SrPt(BO3)2 (R-3); r2SCAN (remark: without LO-TO splitting); top zone-centre optical mode 1276 cm^-1
Gd7YO12 (I2_12_12_1); r2SCAN; magnetization M 0.3 μB per atom
SrAl2SiO3N2 (P2_12_12_1); r2SCAN; square root of the per-axis mean-square displacement (MSD) of Sr at 298 K 0.090 angstrom; square root of the per-axis mean-square displacement (MSD) of Al at 298 K 0.064 angstrom; square root of the per-axis mean-square displacement (MSD) of Si at 298 K 0.059 angstrom; square root of the per-axis mean-square displacement (MSD) of O at 298 K 0.090 angstrom; square root of the per-axis mean-square displacement (MSD) of N at 298 K 0.077 angstrom
SnV4O12 (C2); r2SCAN; centre of the most intense infrared absorption band 683 cm^-1; IR intensity of the most intense mode 7285 km/mol; IR intensity summed over all modes 19856 km/mol; wavenumber of the highest-lying longitudinal polar phonon 1075 cm^-1
monoclinic strontium aluminate, free holes; HSE06+SOC (remark: The holes are so heavy that they may hop rather than move in bands, which the calculation assumes); Seebeck coefficient at 300 K and a carrier concentration of 1e+18 cm⁻³ 682 μV K⁻¹; Seebeck coefficient at 300 K and a carrier concentration of 1e+19 cm⁻³ 484 μV K⁻¹; Seebeck coefficient at 300 K and a carrier concentration of 1e+20 cm⁻³ 288 μV K⁻¹; Seebeck coefficient at 300 K and a carrier concentration of 1e+21 cm⁻³ 110 μV K⁻¹
Na2MgSiO4 (Pc); r2SCAN; u_rms(Si) along a at 298 K 0.074 angstrom; rms displacement of Si along the b axis at 298 K 0.074 angstrom; √⟨u_c²⟩ of Si at 298 K 0.074 angstrom; u_rms(O) along a at 298 K 0.101 angstrom; rms displacement of O along the b axis at 298 K 0.100 angstrom; √⟨u_c²⟩ of O at 298 K 0.096 angstrom
K2Zn2Si8O19 (C2); r2SCAN; effective e33 along the optimum direction 0.29 C m⁻²; maximum longitudinal piezoelectric coefficient d33* 3.6 pC/N; max. piezo charge constant d (shear mode) 4.9 pC/N; unsigned hydrostatic piezo coefficient dh 3.8 pC/N; largest longitudinal piezoelectric voltage constant 65.4 mV m/N; square of the maximum thickness-mode electromechanical coupling factor 1.9 %
K4ZrTe4 (P42/nmc), at 300 K; r²SCAN+rVV10; cubic force at classical thermal amplitudes (% of harmonic) 23; percent of heat-carrying phonon scattering due to four-phonon processes 21; percentage contribution of tunneling to thermal conductivity 17
Fe3VSe4 (P-4), at 300 K; r2SCAN; 50% thermal conductivity accumulation frequency at 100 nm grain size 43 cm^-1; 90% thermal conductivity accumulation frequency at 100 nm grain size 113 cm^-1
Na8SnSi6O18 (R-3m); r2SCAN; centre of the most intense infrared absorption band 935 cm^-1; IR intensity of the most intense mode 5955 km/mol; IR intensity summed over all modes 19589 km/mol; wavenumber of the highest-lying longitudinal polar phonon 1182 cm^-1
K2CdSb(SH)S3 (P-1); r²SCAN+rVV10 (remark: without LO-TO splitting); top zone-centre optical mode 2617 cm^-1
GaAl3O6 (R-3); r2SCAN; (s11 + s12) at T = 0 K 1.77 1/TPa; 0 K compliance matrix element S13 -0.46 1/TPa; 0 K compliance matrix element S33 2.43 1/TPa
BaNiC2 (Amm2); r2SCAN; u_rms(C) along a at 298 K 0.096 angstrom; rms displacement of C along the b axis at 298 K 0.068 angstrom; √⟨u_c²⟩ of C at 298 K 0.079 angstrom
LiB6C (Amm2); r2SCAN; mean onsite force constant of the lithium atoms 70 N/m; mean onsite force constant of the boron atoms 370 N/m; mean onsite force constant of the carbon atoms 612 N/m
Co3V2O8 (Cmc21); r²SCAN+U; specific heat (300 K) 0.605 J/(g K)
MgIn2GeN4 (I-42m), at 300 K; r2SCAN; cubic force at classical thermal amplitudes (% of harmonic) 15; percent of heat-carrying phonon scattering due to four-phonon processes 4; percentage contribution of tunneling to thermal conductivity 0.00
orpiment (arsenic trisulfide), at 600 K; r²SCAN+rVV10; median group velocity of heat-carrying phonons along the direction of highest thermal conductivity 1.9 km/s; median lifetime of phonons carrying heat along the best-conducting direction 4.8 ps
In2SeS (R3m); r²SCAN+SOC (remark: The undoped crystal's own electrons and holes change the coefficient by 10 μV/K or more up to 10¹⁸ per cm³ at 300 K, up to 10¹⁹ at 600 K and up to 10²⁰ at 900 K, and the second set's often at heavier doping and lower temperature too. Those values, of which some even have their sign reversed, hang on the gap, and on giving electrons and holes the same relaxation time. r2SCAN usually makes a gap too narrow. HSE06 gives these bands a gap of 0.49 eV); intrinsic Seebeck coefficient along the a axis at 300 K -452 μV K⁻¹; intrinsic Seebeck coefficient along the a axis at 600 K -290 μV K⁻¹; intrinsic Seebeck coefficient along the a axis at 900 K -233 μV K⁻¹; intrinsic Scc(300 K) 311 μV K⁻¹; intrinsic Scc(600 K) 177 μV K⁻¹; intrinsic Scc(900 K) 110 μV K⁻¹
Zn4Si2O7(OH)2·H2O (Imm2), holes; HSE06+SOC; Seebeck coefficient at 900 K and a carrier concentration of 1e+18 cm⁻³ 842 μV K⁻¹; Seebeck coefficient at 900 K and a carrier concentration of 1e+19 cm⁻³ 644 μV K⁻¹; Seebeck coefficient at 900 K and a carrier concentration of 1e+20 cm⁻³ 445 μV K⁻¹; Seebeck coefficient at 900 K and a carrier concentration of 1e+21 cm⁻³ 246 μV K⁻¹
CaNbF6 (P-1); r²SCAN and HSE06; centre of the most intense infrared absorption band 524 cm^-1; IR intensity of the most intense mode 798 km/mol; IR intensity summed over all modes 3055 km/mol; wavenumber of the highest-lying longitudinal polar phonon 656 cm^-1
cubic silicon diphosphide; r²SCAN+SOC (remark: The undoped crystal's own electrons and holes change the coefficient by 10 μV/K or more up to 10²¹ per cm³ at 300 K, up to 10²¹ at 600 K and up to 10²¹ at 900 K, and the second set's often at heavier doping and lower temperature too. Those values hang on the overlap, and on giving electrons and holes the same relaxation time. r2SCAN can close a real gap. HSE06 gives these bands no gap); Seebeck coefficient S of the undoped material at 300 K 8 μV K⁻¹; Seebeck coefficient S of the undoped material at 600 K 13 μV K⁻¹; Seebeck coefficient S of the undoped material at 900 K 14 μV K⁻¹
SrCa2Te3 (Immm); r²SCAN+SOC; undoped electrical conductivity over relaxation time along the a axis at 900 K 0.00021 ×10¹⁸ per Ω m s; intrinsic electrical conductivity in the b direction divided by the relaxation time at 900 K 0.00021 ×10¹⁸ per Ω m s; undoped conductivity σ along lattice vector c divided by scattering time τ at 900 K 0.00020 ×10¹⁸ per Ω m s
VCoGe (F-43m); r2SCAN; largest linear electro-optic coefficient 2.03 pm/V; largest product of the cubed refractive index and the Pockels coefficient 253 pm/V; max. EO figure of merit n³r/εr (εr parallel to the field) 6.32 pm/V; refractive index 4.994
rhombohedral double perovskite lanthanum nickel manganite; r²SCAN+U (remark: without LO-TO splitting); top zone-centre optical mode 666 cm^-1
Cd4SeS3 (R3m), free holes; HSE06+SOC; (S²σ/τ)_max at T = 300 K 3.2 ×10¹⁰ W/(m K² s); (S²σ/τ)_max at T = 600 K 9.0 ×10¹⁰ W/(m K² s); (S²σ/τ)_max at T = 900 K 18 ×10¹⁰ W/(m K² s)
BaSr3Zr4O12 (Pm), holes; r²SCAN+SOC; (S²σ/τ)_max at T = 300 K 25 ×10¹⁰ W/(m K² s); (S²σ/τ)_max at T = 600 K 40 ×10¹⁰ W/(m K² s); (S²σ/τ)_max at T = 900 K 46 ×10¹⁰ W/(m K² s)
rock-salt thulium nitride, at 300 K; r2SCAN; wavenumber below which vibrational modes carry 50% of the heat current 118 cm^-1; wavenumber below which vibrational modes carry 90% of the heat current 259 cm^-1
ScInF6 (R-3), free holes; r²SCAN+SOC (remark: The holes are so heavy that they may hop rather than move in bands, which the calculation assumes); Seebeck coefficient at 600 K and a carrier concentration of 1e+18 cm⁻³ 885 μV K⁻¹; Seebeck coefficient at 600 K and a carrier concentration of 1e+19 cm⁻³ 686 μV K⁻¹; Seebeck coefficient at 600 K and a carrier concentration of 1e+20 cm⁻³ 488 μV K⁻¹; Seebeck coefficient at 600 K and a carrier concentration of 1e+21 cm⁻³ 289 μV K⁻¹
Sr4Bi2O (I4mm); r²SCAN+rVV10 and r²SCAN; largest squared electromechanical coupling factor for thickness-shear vibration 18.4 %; largest thin-film piezoelectric coefficient e31,f 1.26 C m⁻²; maximum thin-film energy harvesting figure of merit 4.4 GPa
Cu4TiTe4 (I-42m), free holes; r²SCAN+SOC (remark: The undoped crystal's own electrons and holes change the coefficient by 10 μV/K or more up to 10¹⁹ per cm³ at 900 K, and the second set's often at heavier doping and lower temperature too. Those values hang on the gap, and on giving electrons and holes the same relaxation time. r2SCAN usually makes a gap too narrow. HSE06 gives these bands a gap of 1.47 eV); Seebeck coefficient at 900 K and a carrier concentration of 1e+18 cm⁻³ 350 μV K⁻¹; Seebeck coefficient at 900 K and a carrier concentration of 1e+19 cm⁻³ 571 μV K⁻¹; Seebeck coefficient at 900 K and a carrier concentration of 1e+20 cm⁻³ 390 μV K⁻¹; Seebeck coefficient at 900 K and a carrier concentration of 1e+21 cm⁻³ 200 μV K⁻¹
K2CuAs (Cmcm); HSE06; high-frequency dielectric constant 5.58; refractive index 2.36; double refraction 0.398; reflectivity below the band gap 0.164; electronic part of the polarisability (αel) 15.6 Å³ per formula unit
In2SiTe (I-42d); HSE06+SOC; intrinsic σ/τ at 600 K 0.00017 ×10¹⁸ per Ω m s; intrinsic σ/τ at 900 K 0.0083 ×10¹⁸ per Ω m s